Simulation summary

In2Ga2As3Sb (P3m1, no. 156), 2 GPa | GAM (remark: without LO-TO splitting) | highest Γ-point phonon frequency: 242 cm⁻¹
CoPtCu10 (C2/m, no. 12) | EAM (force field) (remark: without LO-TO splitting) | highest Γ-point phonon frequency: 290 cm⁻¹
Li2AgSO4F (P-42m) | DFT-PBEsol | reciprocal of the direction-averaged inverse hole effective mass: 1.373 m0 | max. Γ phonon freq. (computed cell): 1080 cm⁻¹
Cd4Se3O (P-43m, no. 215) | DFT (r2SCAN) | atomic volume: 25.2 Å^3/atom
BiSbTe3 (Pmn21) | r2SCAN+D4 | calculated smallest valence-to-conduction band gap at the same k-point: 0.743 eV
Cd3Zn3S5Se (P3m1), on the lattice of Mg3Zn3S5Se | B1WC | calculated energy band gap: 2.36 eV
Al3As2Sb (P3m1) | PET-MAD-S 1.6 (machine-learned potential) | heat of formation: -0.45 eV per atom
Zn3CoN (P4/mmm, no. 123) | PET-OMat-S (machine-learned potential) | atomic volume: 13.0 Å^3/atom